Simulation summary

r2SCAN+rVV10 predicts that a three-Ga-backed N dangling-bond trap near Si₃N₄ on polar-face GaN (0.8 Å into the GaN from interface 2, the N face, (000-1), of GaN against Si3N4, total charge 0, reaction: N-H + H′2 → N-H′ + HH′) (remark: one path at one site in one model; more than one step, with one saddle converged; not checked against measurements) has a saddle-point energy measured from the neutral passivated site and a gas-phase H₂ molecule at infinite separation of 1.74 eV.
HSE06 hybrid DFT predicts that an O dangling bond (backed by one Si) near the interface of SiO2 on Si0.75Ge0.25(001) strained to Si (5.3 Å into the amorphous SiO2 from interface 1, total charge 0, reaction: O-H + H′2 → O-H′ + HH′) (remark: one path at one site in one model; this method missed its lab check) has a saddle-point energy measured from the neutral passivated site and a gas-phase H₂ molecule at infinite separation of 2.97 eV.
HISS predicts that a N3≡Ga• dangling bond near the SiO₂/GaN polar-face interfaces (0.7 Å into the GaN from interface 1, the Ga face, (0001), of GaN against SiO2, total charge 0, reaction: Ga-H + H′2 → Ga-H′ + HH′) (remark: one path at one site in one model; an end point may not be fully relaxed; more than one step, with one saddle converged; not checked against measurements) has a saddle-point energy measured from the neutral passivated site and a gas-phase H₂ molecule at infinite separation of 1.25 eV.
r2SCAN+rVV10 gives an N(Si)2(Al) dangling-bond defect near the interfaces of Si₃N₄ with the polar faces of Al₀.₂₅Ga₀.₇₅N (1.2 Å into the amorphous Si3N4 from interface 1, the metal face, (0001), of Al0.25Ga0.75N against Si3N4, total charge 0, reaction: N-H + H′2 → N-H′ + HH′) (remark: one path at one site in one model; an end point may not be fully relaxed; more than one step, with one saddle converged; not checked against measurements) a saddle-point energy measured from the neutral passivated site and a gas-phase H₂ molecule at infinite separation of 2.32 eV.